According to r²SCAN ΔSCF on r²SCAN+rVV10 geometries, a surface Ti atom (bonded to 5 N, and to Cl of the adsorbate; level with the adsorbate-free surface's top heavy atom; one of 4 alike) beside intact adsorbed MoCl5 on bare TiN(100) (coverage 0.86 per nm²) (remark: its lab check passed, but had no case like this; may be in another magnetic state; its calibration, in a metal, may not carry over; may include a change of magnetic state) has a core-level Ti 2p3/2 binding energy (from the Fermi level, calibrated to one measured line) of 454.09 eV.